DFT results

r²SCAN's bands fitted to HSE06's (with spin-orbit coupling) gives InZnON in Pca2₁ a HSE06+SOC band gap of the bands used of 1.37 eV.